Computed values

formula & symmetry & functional & remark & result \\
\hline
Mg15V2O18 & P-31m & HSE06 & - & largest local moment 1.52 Bohr magnetons; volume magnetization μ0M 0.00 T; FM stabilisation energy against the most favourable competing order -66 meV per magnetic atom \\
intermetallic HfTi2 & P6/mmm & r²SCAN & - & largest local moment 0.71 Bohr magnetons; volume magnetization μ0M 0.00 T; absolute DOS spin polarization at EF 0.00 %; FM stabilisation energy against the most favourable competing order -15.7 meV per magnetic atom \\
Hf2FeIr5B2 (hafnium iron iridium boride) & P4/mbm & r²SCAN & - & largest local moment 3.24 Bohr magnetons; volume magnetization μ0M 0.33 T; absolute DOS spin polarization at EF 57 %; FM stabilisation energy against the most favourable competing order 28 meV per magnetic atom \\
K3WO5 (potassium tungsten oxide) & Pnma & r²SCAN+U & - & largest local moment 0.88 Bohr magnetons; volume magnetization μ0M 0.00 T; FM stabilisation energy against the most favourable competing order -76 meV per magnetic atom \\
CuBa2TeO6 & I4/mmm & r²SCAN+U & - & largest local moment 0.72 Bohr magnetons; volume magnetization μ0M 0.00 T; FM stabilisation energy against the most favourable competing order -22 meV per magnetic atom \\
FeNbO4 (iron niobium oxide) & I41md & r²SCAN+U & - & largest local moment 4.00 Bohr magnetons; volume magnetization μ0M 0.00 T; FM stabilisation energy against the most favourable competing order -79 meV per magnetic atom \\
GaCuRbSb2O8 & P42/m & r²SCAN & - & largest local moment 0.70 Bohr magnetons; volume magnetization μ0M 0.00 T; FM stabilisation energy against the most favourable competing order -2 meV per magnetic atom \\
intermetallic MoCo2Zn & Fm-3m & r²SCAN & - & largest local moment 1.15 Bohr magnetons; volume magnetization μ0M 0.48 T; absolute DOS spin polarization at EF 72 %; FM stabilisation energy against the most favourable competing order 12 meV per magnetic atom \\
Bi2CoIrSe2 (bismuth cobalt iridium selenide) & P21 & r²SCAN+rVV10 & the magnetic order is undecided & largest local moment 0.29 Bohr magnetons; volume magnetization μ0M 0.01 T; absolute DOS spin polarization at EF 38 %; FM stabilisation energy against the most favourable competing order 1 meV per magnetic atom \\
KBa4Hf5N10 (potassium barium hafnium nitride) & P4/n & r²SCAN & the magnetic order is undecided & largest local moment 0.08 Bohr magnetons; volume magnetization μ0M 0.02 T; absolute DOS spin polarization at EF 23 %; FM stabilisation energy against the most favourable competing order 0.0 meV per magnetic atom \\
PbTcO3 (lead technetium oxide) & P31c & r²SCAN & - & largest local moment 1.44 Bohr magnetons; volume magnetization μ0M 0.00 T; FM stabilisation energy against the most favourable competing order -216 meV per magnetic atom \\
NiY2SiCl2 & P3m1 & r²SCAN+rVV10 & the magnetic order is undecided & largest local moment 0.09 Bohr magnetons; volume magnetization μ0M 0.05 T; absolute DOS spin polarization at EF 51 % \\